Simulation summary

DFT-HSE06 gives the (001) surface of CsAuCl4 (C2/c) (ending in half a plane of Cs over Cl, from the bulk band edges) an ionization potential of 7.02 eV. DFT-r2SCAN predicts that a (100)-oriented B6Na2O11Zn surface (#15) (terminated by half a plane of ZnO over O, from the bulk band edges) has an ionization potential of 7.18 eV. DFT-r2SCAN predicts that a (001)-oriented Ca2O4Ti surface (#70) (terminated by 2 O over Ca2Ti, from the bulk band edges) has an ionization potential of 6.87 eV. DFT-HSE06 gives a (010)-oriented Hf3O8Ti surface (#2) (terminated by 2 O over 2 O and 2 Hf, from the bulk band edges) an ionization potential of 8.31 eV. DFT-HSE06 predicts that a (021)-oriented F8Mg2Pd surface (#12) (terminated by F over MgF2, from the bulk band edges) has an ionization potential of 11.28 eV. r2SCAN+rVV10 gives a (110)-oriented CdHgS2 surface (#33) (terminated by CdS over HgS, from the bulk band edges) an ionization potential of 5.94 eV. DFT-HSE06 gives a (001)-oriented double perovskite BiNdO6Sr2 surface (terminated by 2 O over NdBi, from the bulk band edges) (remark: 4f levels left out) an ionization potential of 6.34 eV. DFT-HSE06 predicts that a (21-2)-oriented AsS2 surface (#4) (terminated by S (out of AsS2) over S, half a plane of As4S6, S and As2S2, from the bulk band edges) has an ionization potential of 6.04 eV. DFT-r2SCAN predicts that a (110)-oriented GaO surface (#92) (terminated by O over GaO, from the bulk band edges) has an ionization potential of 6.11 eV. DFT-HSE06 predicts that a (111)-oriented TlI-type SSn surface (terminated by SSn over SSn, from the bulk band edges) has an ionization potential of 4.54 eV. Experimentally, SSn (Pnma) has an ionisation energy of 4.71 eV (single crystal, 300 K, XPS). DFT-HSE06 gives a (110)-oriented AgInMg2S4 surface (#121) (terminated by AgInS2 over Mg2S2, from the bulk band edges) an ionization potential of 6.87 eV. DFT-r2SCAN predicts that the (110) surface of half-Heusler HfRhSb (F-43m) (ending in HfRhSb over HfRhSb, from the bulk band edges) has an ionization potential of 4.26 eV.